Simulation summary

Calculations on a 2D slab of silver(I) iodide-IV (2 layers thick) with r²SCAN+rVV10 yield an ionization energy of 5.81 eV.

Calculations on a (100) film of SnSi (about 11 Å thick, with Ge for the outermost Si) with PBE+rVV10L yield a work function of 4.27 eV.

Calculations on a bcc molybdenum(110) slab (t_film = 15.7 Å) with LDA yield a density of states within about 0.2 eV of the Fermi level of 0.794 states/eV per atom.

With GGA-PBE, we obtain for cubic YHg (#221) a Drude plasma energy (mean over directions) of 4.434 eV and a resistivity times mean free path, ρλ (mean over directions) of 12.67 10⁻¹⁶ Ω m².

Calculations on a neutral Cl vacancy in Tl3ClBr2 (P-6m2) (under -2.4% of biaxial strain in the (0001) plane (on the ordered crystal's own axes), 24-atom cell, from the pure elements) with GGA-PBE yield a formation energy of 3.08 eV.

With HSE06@PBE, we obtain for Ta substituting for Nb in rhombohedral KNbO3 (R3m) (1 in 7) a calculated widest gap near the Fermi level of 4.219 eV and a calculated gap between filled and empty levels of 4.219 eV.

With r²SCAN+rVV10, we obtain for neutral Li at an interstitial site in monoclinic Ba2ZrTiO6 (#8) (30-atom cell, chemical potentials of the pure elements) a formation energy of 1.16 eV.

Calculations on an orthorhombic Pt2GeSi(100) slab (#31) (t_film = 5.4 Å) with LDA yield a surface energy of 1.63 J/m².